DFT results

At the RPBE level, diffusion of the Si vacancy along the coincidence interface of tetragonal WSi2(110) with Ta-terminated WC-type TaN(0001) (4:9 coincidence cell, rotation angle 0.2°, TaN strained by 3.1% and 2.3%) (remark: the same calculation in r2SCAN missed its lab check; an idealized interface) shows an energy of the defect at the boundary minus that of the same defect in bulk WSi₂ of -1.17 eV.